Calculated properties

Within GGA-PBEsol, As3SSc4 (Cmmm, No. 65) is found to have an elastic Debye temperature θ_D of 451.6 K. BiCuHfS4 (Imma, No. 74) was studied in GGA-PBEsol, where its elastic Debye temperature θ_D equals 268.7 K.